Calculated properties

LC-ωPBE-D3(BJ)/SMD//B3LYP-D4 predicts that the aqueous cleavage of the Si-O bond of Si(OSiH3)(OH)2-OH (a cluster model of SiO2) by H3PO4 with H3O⁺ (3 further explicit waters, etchant at 1 mol/L, its parts already together, associative path) (remark: this method missed its lab check; the change with temperature is unreliable) has a log10 of the pseudo-first-order Eyring rate constant per bond in s⁻¹ at 80 °C and 1 mol/L preassociated etchant of 1.5 and a log10 of the pseudo-first-order Eyring rate constant per bond in s⁻¹ at 160 °C and 1 mol/L preassociated etchant of 1.7. r2SCAN gives wurtzite-structure AlN containing 8.33 at.% gallium and 8.33 at.% lutetium relative to total cations (zero pressure, single Al$_{40}$Ga$_{4}$Lu$_{4}$N$_{48}$ SQS realization, lowest switching path found with all atoms free to move independently, 48 f.u.) (remark: not checked against measurements) a transition-state energy for polarization switching, relative to the initial polar state of 82.6 meV per formula unit. HSE06 predicts that (V_O + N) near the interface of amorphous SiO$_{2}$ with overlying monoclinic HfO$_{2}$(001) (2.5 Å from interface 1, on the monoclinic HfO$_{2}$ side) (remark: one site in one model) has a total spin magnetic moment (q = +5) of 0.00 μB, a d(N–O), shortest bond of the N atom, q = +5 of 1.229 Å and an IAO atomic charge of N for the defect in charge state +5 of 0.34 e. rev-vdW-DF2 predicts that (CH3)2NNH2* → N(CH3)2* + NH2* on C6H6/Mo(110) (C6H6 precoverage = 1.7 nm⁻²) (A = 1.75 nm²) has a N···N distance in the TS, breaking bond of 1.78 Å, a transition-state imaginary-mode wavenumber with immobile slab atoms, sign dropped of 552 cm-1, a net adsorbate charge at the transition state from Bader analysis of -0.24 e and a ZPE correction to the forward barrier of -0.09 eV. r2SCAN predicts that Mo occupying Ru sites at the coincidence-lattice interface of RuAl(110) against Ta-terminated TaN(0001) (WC structure) (interfacial solute density of one atom per 1.51 nm², 6:10 surface cells in coincidence at 24.7°, TaN side strained by 1.6% and -0.5%) (remark: not checked against measurements; an idealized interface, with no sites tried inside the TaN; its electronic state is unsure; the host has moments that may be an artifact; the conductor would break within itself first) has an E$_{seg}$^FS, substitutional solute from bulk RuAl to the RuAl fracture surface (negative = bound) of -0.94 eV. harmonic transition-state theory on rev-vdW-DF2 predicts that *Al(CH$_{3}$CH(CH$_{2}$)CH$_{3}$)2Cl → *Al(CH$_{3}$CH(CH$_{2}$)CH$_{3}$)2 + *Cl on RuAl(110) (Al/Ru termination) (remark: this method missed its lab check on barriers) has a log10 k$_{fwd}$ (s⁻¹) at 200 °C of 9.6, a log10 k$_{fwd}$ (s⁻¹) at 300 °C of 10.2, a log10 k$_{fwd}$ (s⁻¹) at 400 °C of 10.6, a log10 k$_{b}$ (s⁻¹ per site, unit coverages) at 300 °C of 10.9 and a reactive sticking coefficient at 300 °C (log10) of 0.0. r2SCAN predicts that an O atom (bonded to 2 Ga; to 3 Ga without the defect; 3.11 Å from the defect) at an O vacancy (charge +2; the missing O was bonded to 2 Ga; nearest metals Ga at 2.5 Å, Ga at 2.9 Å, Ga at 3.2 Å, Ga at 3.4 Å and Ga at 3.6 Å) in Ga$_{2}$O$_{3}$ in the amorphous phase (remark: such values missed their lab check; a learned potential made the glass; includes a lasting rearrangement of the glass) has a NQCC C_Q for ¹⁷O of -5.09 MHz and an electric field gradient asymmetry parameter of 0.69. r2SCAN + T-matrix and Boltzmann transport predicts that F incorporated on the P sublattice ($\mathrm{F_{P}}$) in cubic BP (charge state -1, 1 unpaired electron, off-center F, free-carrier scattering neglected, defect concentration 1×10²⁰ cm⁻³) (remark: this method missed its lab check on dopants that give free carriers; leaves out scattering by the defect's spin or reorientation) has a lattice thermal conductivity κ$_{L}$ at room temperature in the mass-only approximation for defect scattering of 408 W m-1 K-1 and a κ$_{lat}$ at room temperature with the defect modeled as a pure force-constant perturbation of 142 W m-1 K-1. r2SCAN predicts that a defect pair of Ti incorporated on the Hf sublattice and La incorporated on the Zr sublattice ($\mathrm{Ti_{Hf}}$–$\mathrm{La_{Zr}}$) in ordered Hf$_{0.5}$Zr$_{0.5}$O$_{2}$ [Pc, no. 7] (ordered alloy, ground-state structure in each charge state) (remark: its two charges lie on unlike sites or axes; not checked against measurements) has a (−/2−) double acceptor level above the valence band of 3.44 eV, a pressure coefficient of ε(-1/-2) − E$_{V}$ of 19 meV/GPa and a pressure coefficient of the depth of the (-1/-2) charge transition level below the conduction band edge of -6 meV/GPa. r2SCAN gives an O atom (bonded to 2 Ga and 1 Zn; 3.06 Å from the defect) at an O vacancy holding one H (charge +1; as H on metal; the missing O was bonded to 2 Ga and 1 Zn; nearest metals Zn at 1.7 Å, Ga at 1.8 Å, Ga at 3.1 Å, Ga at 3.3 Å and Ga at 3.3 Å) in amorphous Ga-Zn oxide (Ga:Zn = 2:1) (remark: such values missed their lab check; a learned potential made the glass) a NQCC C_Q for ¹⁷O of -4.49 MHz and an electric field gradient asymmetry parameter of 0.84. RPBE ΔSCF on r2SCAN+rVV10 geometries gives a surface N atom (bonded to 5 Ti, and to Hf of the adsorbate; 0.1 Å above the adsorbate-free surface's top heavy atom) beside the adsorbed product of the step Hf(NMe2)3* → Hf(NMe2)2* + NMe2* (earlier: Hf(NMe2)4 dissociates at its bond to NMe2) on pristine TiN (100) facet (adsorbed at a surface density of 0.86 × 10¹⁴ per cm²) (remark: its lab check passed, but had no case like this; the program warned about the relaxation's electronic state; the product may have lower forms) a N 1s core-level binding energy (CLBE, Fermi-level reference, aligned to one measured peak) of 397.19 eV and a N 1s chemical shift referenced to the substrate's own N 1s line of -0.03 eV. r2SCAN on r2SCAN+rVV10 geometries gives a (10$\bar{1}$0)-cut slab of B4 (wurtzite, P63mc) ZnO with 6 cationic layers and vacuum on both sides (2×1 cell, bare, 1 Mg_Zn per 34 Å² cell, dopants in the outermost cation layer) (remark: not checked against measurements) a solution energy (taking up rock-salt MgO and giving off wurtzite ZnO) of 0.206 eV per Mg and a doping-induced change in the vacuum level difference (dopant-side surface minus opposite surface) of 0.00 eV.